First-principles data

gamma-AlTi, Ga-on-Al substitution (GaAl), substitution level 1/16 | PBEsol | density of states N(E) averaged over approximately E$_{F}$ ± 0.4 eV: 0.885 states/eV per atom
In$_{3}$Sc$_{10}$Sb$_{3}$ in P$\bar{6}$2m, neutral Sb vacancy (VSb), 32-atom simulation cell | r2SCAN+SOC | density of states N(E) averaged over approximately E$_{F}$ ± 0.4 eV: 0.810 states/eV per atom
Zr$_{4}$CN$_{3}$ in P$\bar{1}$, P-on-C substitution (PC), substitution level 1/4 | r2SCAN | density of states N(E) averaged over approximately E$_{F}$ ± 0.4 eV: 0.299 states/eV per atom
InYb in Pm$\bar{3}$m | HSE06 | density of states N(E) averaged over approximately E$_{F}$ ± 0.4 eV: 0.402 states/eV per atom
Ag2CuSbS4 in I-42m, Cl substituting for S, 1 in 16 | r2SCAN | density of states N(E) averaged over approximately E$_{F}$ ± 0.4 eV: 0.324 states/eV per atom
Al$_{2}$GaRu$_{3}$ in Cmmm, neutral Ga-on-Al antisite (GaAl), 24-atom simulation cell | PBEsol | density of states N(E) averaged over approximately E$_{F}$ ± 0.4 eV: 0.762 states/eV per atom
Al$_{5}$Ti$_{2}$Zr in I4/mmm | PBEsol | density of states N(E) averaged over approximately E$_{F}$ ± 0.4 eV: 0.526 states/eV per atom
Cu$_{4}$MgCa$_{2}$ in I4/mcm | WC | density of states N(E) averaged over approximately E$_{F}$ ± 0.4 eV: 0.456 states/eV per atom